{"compound": "[Fe(C₂H₈N₂)₂(H₂O)₂]²⁺(aq)", "system": "octahedral, quintet, ligand bound by 4 amine N; ligand, in any protonation state: ethylenediamine", "method": "B3LYP-D4/C-PCM with no outer waters", "harmonic wavenumber of the highest-frequency mode [cm⁻¹]": 3838}
{"compound": "aqueous-phase [TiCl(OH)(H₂O)₄]+", "system": "doublet state, octahedral geometry", "method": "B3LYP-D4/C-PCM with no outer waters", "harmonic wavenumber of the highest-frequency mode [cm⁻¹]": 3823}